DFT results

Within RPBE, Ti substituting for Ni at the Σ11 (113)[1-10] symmetric tilt grain boundary in fluorite NiSi2 (one solute atom per 0.72 nm²) (remark: not checked against measurements) is found to have a segregation energy from its most stable form, off the lattice sites beside an empty Ni site, in bulk NiSi2 (negative if bound) (most stable site) of -0.84 eV.